## hexagonal HfMoN2 (space group P-6m2)
PBE results
in-plane ρλ product: 8.562 10⁻¹⁶ Ω m²
bulk resistivity × MFP, c direction: 11.87 10⁻¹⁶ Ω m²

## tetragonal TiTaRuAl (space group P4mm), keeping the TiTaRuCo lattice
PBE results
in-plane ρλ product: 13.91 10⁻¹⁶ Ω m²
bulk resistivity × MFP, c direction: 25.47 10⁻¹⁶ Ω m²

## hexagonal InCu2Sb (space group P-6m2)
PBE results
in-plane ρλ product: 9.889 10⁻¹⁶ Ω m²
bulk resistivity × MFP, c direction: 14.46 10⁻¹⁶ Ω m²

## tetragonal YAu2 (space group I4/mmm)
PBEsol results
in-plane ρλ product: 16.40 10⁻¹⁶ Ω m²
bulk resistivity × MFP, c direction: 13.78 10⁻¹⁶ Ω m²

## Al (space group I41/amd)
LDA results
in-plane ρλ product: 5.098 10⁻¹⁶ Ω m²
bulk resistivity × MFP, c direction: 4.288 10⁻¹⁶ Ω m²

## 1T-PdTe2
rev-vdW-DF2 results
in-plane ρλ product: 12.41 10⁻¹⁶ Ω m²

## tetragonal HfNbCN (space group P4/mmm)
PBE results
in-plane ρλ product: 7.696 10⁻¹⁶ Ω m²
bulk resistivity × MFP, c direction: 7.301 10⁻¹⁶ Ω m²

## NiCoSi2 (space group P4/mmm)
PBEsol results
in-plane ρλ product: 8.166 10⁻¹⁶ Ω m²
bulk resistivity × MFP, c direction: 10.52 10⁻¹⁶ Ω m²

## tetragonal BaPd2Bi2 (space group P4/mmm)
PBEsol results
in-plane ρλ product: 19.75 10⁻¹⁶ Ω m²
bulk resistivity × MFP, c direction: 18.07 10⁻¹⁶ Ω m²
polycrystalline Poisson's ratio ν (Hill average): 0.324
polycrystalline longitudinal sound velocity: 3.083 km/s
transverse acoustic velocity vT in polycrystalline form: 1.574 km/s
θD^el: 175.8 K

## tetragonal ZrAu2 (space group I4/mmm)
PBEsol results
in-plane ρλ product: 26.82 10⁻¹⁶ Ω m²
bulk resistivity × MFP, c direction: 42.84 10⁻¹⁶ Ω m²

## trigonal PdSeTe (space group P3m1)
PBE+D3(BJ) results
in-plane ρλ product: 11.85 10⁻¹⁶ Ω m²
bulk resistivity × MFP, c direction: 15.79 10⁻¹⁶ Ω m²

## RuNiGe2 (space group P4/mmm)
PBEsol results
in-plane ρλ product: 9.834 10⁻¹⁶ Ω m²
bulk resistivity × MFP, c direction: 13.77 10⁻¹⁶ Ω m²